Computed values

compound	space group	case	theory	average volume per atom [Å^3/atom]
SrBa2PbTeSe3	Pm	-	r²SCAN	35.1
W4Nb2Ta2B3C	Cm	-	r²SCAN	13.6
WV4Zr	F-43m	pressure: 9 GPa	GGA-PBEsol	14.2
ScHg2AgSe4	I-42m	-	r²SCAN	28.6